adsorbate-free Ta(110), surface Ta atom (bonded to 10 Ta, and to 2 F of the adsorbate; 0.3 Å above the adsorbate-free surface's top heavy atom; one of 2 alike) beside reacted MoF6 (split into F4Mo (on Ta) and 2 × F (on Ta)), θ = 0.81 nm⁻² by r2SCAN ΔSCF on r2SCAN+rVV10 geometries (remark: its lab check passed, but had no case like this; other products may be lower) => Ta 4f7/2 core-level binding energy (CLBE, Fermi-level reference, aligned to one measured peak) 22.78 eV, Ta 4f7/2 core-level shift with respect to the substrate line 1.22 eV, initial-state Ta 4f7/2 chemical shift referenced to the substrate signal 1.30 eV, relaxation contribution to the Ta 4f7/2 chemical shift with respect to the substrate peak -0.08 eV
bare, distorted (100) surface of cubic TaN, surface Ta atom (bonded to 5 N, and to Cl of the adsorbate; 0.5 Å below the adsorbate-free surface's top heavy atom; one of 2 alike) beside reacted SOCl2 (split into OS (on Ta) and 2 × Cl (on Ta)), θ = 0.65 nm⁻² by PBEsol ΔSCF on r2SCAN+rVV10 geometries (remark: its lab check passed, but had no case like this; the thin slab distorts; the surface is metastable, as it has a lower form; the slab is probably too thin, so it may be 0.4 eV off; its calibration, in a metal, may not carry over; other products may be lower) => Ta 4f7/2 core-level binding energy (CLBE, Fermi-level reference, aligned to one measured peak) 23.90 eV
β-Si3N4(0001) with 6.0 NH2 and 6.0 NH per nm², Ta atom (in C12H29N3Ta; bonded to 3 N, and to N of the surface) of the adsorbed product of the step N-H* + Ta(NtBu)(NEt2)3 → N-Ta(NtBu)(NEt2)2* + HNEt2, coverage 0.67 per nm² by r2SCAN ΔSCF on r2SCAN+rVV10 geometries (remark: its lab check passed, but had no case like this; its calibration, in a metal, may not carry over; the product may have lower forms; less sure for a transition metal in a compound) => binding energy Eb of the tantalum 4f7/2 level with respect to the vacuum level of the surface without adsorbates (calibrated to one measured line) 28.27 eV
hydroxylated wurtzite ZnO(10-10), with 3.0 terminal OH, 3.0 bridging OH and 3.0 H2O per nm², Ta atom (in C8H24N4Ta; bonded to 4 N, and to O of the surface) of the adsorbed product of the step O-H* + Ta(NMe2)5 → O-Ta(NMe2)4* + HNMe2, coverage 0.75 per nm² by r2SCAN ΔSCF on r2SCAN+rVV10 geometries (remark: its lab check passed, but had no case like this; its calibration, in a metal, may not carry over; the product may have lower forms; less sure for a transition metal in a compound) => binding energy Eb of the tantalum 4f7/2 level with respect to the vacuum level of the surface without adsorbates (calibrated to one measured line) 29.01 eV